Q: What does HSE06 give for TaIr2 [Fd-3m, no. 227]?
A: The N(E) within ~0.2 eV of E_F is 0.979 states/eV per atom, the VRH shear modulus G is 130.0 GPa, the Hill Young's modulus E_H is 344.8 GPa, the elastic tensor component C11 is 461.6 GPa, the elastic tensor component C12 is 264.7 GPa and the elastic tensor component C44 is 156.6 GPa.